Calculated properties

When Ba2MgAg3As4 (P-4m2) is calculated with r2SCAN, the field gradient Vzz (Ba) is 2.28 ×10²¹ V/m², the field gradient's asymmetry (Ba) is 0.52, the quadrupole coupling size (Ba) is 13.0 MHz, the highest NQR line (Ba) is 6.81 MHz, the field gradient Vzz (Mg) is 0.08 ×10²¹ V/m² and the field gradient's asymmetry (Mg) is 0.00.
When herbertsmithite (Cu₃Zn(OH)₆Cl₂) is calculated with r2SCAN, the bulk over shear modulus is 2.94, the longitudinal sound speed is 5.34 km/s, the transverse sound speed is 2.58 km/s, the mean sound speed is 2.90 km/s, the Debye temperature is 394 K and the minimum lattice thermal conductivity is 1.2 W/(m K).
We ran r2SCAN on La₃In₄Ge (I4/mcm, tetragonal) and found that its colour CIELAB (L*) is 76, its colour CIELAB (a*) is -1, its colour CIELAB (b*) is -1 and its colour CIELAB (C*) is 1.
When ZrSnSe₃S (Pmn2₁, orthorhombic) is calculated with r²SCAN+rVV10, the nearest neighbours (Zr–S) is 2.50 Å and the nearest neighbours (Sn–Se) is 2.65 Å.
When C₂H₆F₃NOSi (P2₁/c, monoclinic) is calculated with r²SCAN+rVV10, the electron mass (along b) is 0.83 m_e, the electron mass (at 5° from the normal to the ab plane) is 2.4 m_e and the electron mass (at 5° from a) is 4.5 m_e.
When TaRh₄Zn₃ (P4/mmm, tetragonal) is calculated with r2SCAN, the shear modulus is 90.7 GPa, the Young's modulus is 239 GPa, the Poisson ratio is 0.31, the density is 11.8 g/cm³, the hydrostatic bulk modulus is 215 GPa and the universal anisotropy index is 0.37.
We ran r2SCAN on Fe₂Sc₃B₂N₃ (I4/mmm, tetragonal) and found that its volume is 10 Å³/atom.
When AgAu5In2 (Pbam) is calculated with r2SCAN, the volume is 18 Å³/atom.
When oxammite ((NH₄)₂C₂O₄·H₂O) is calculated with r²SCAN+rVV10, the gap slope with pressure is -38.3 meV/GPa, the calculated gap slope with log volume is 1.05 eV, the calculated least direct gap slope with log volume is 1.05 eV and the hydrostatic bulk modulus is 27.3 GPa.
When Hf₂ZnN (P6₃/mmc, hexagonal) is calculated with r2SCAN, the unscreened plasma energy of free electrons is 3.95 eV, the least unscreened plasma energy over polarisations is 2.87 eV, the lowest plasmon is 15.54 eV, the sunlight absorbed by an opaque piece is 45 %, the daylight through a 10 nm film is 26 % and the width of hyperbolic range is 0.00 eV.
We ran r2SCAN on NiCu₅In₂ (P4/mmm, tetragonal) and found that its electrons per atom (filled shells, Ni 3d) is 9.0, its band centre from the Fermi level (filled shells, Ni 3d) is -1.44 eV, its electrons per atom (filled shells, Cu 3d) is 9.8, its band centre from the Fermi level (filled shells, Cu 3d) is -3.24 eV, its electrons per atom (filled shells, In 5s) is 1.3 and its band centre from the Fermi level (filled shells, In 5s) is -6.70 eV.
When Mg14ZnGa (Amm2) is calculated with r2SCAN, the interband ε2 (3 eV) is 3.0 and the interband ε2 (5 eV) is 0.58.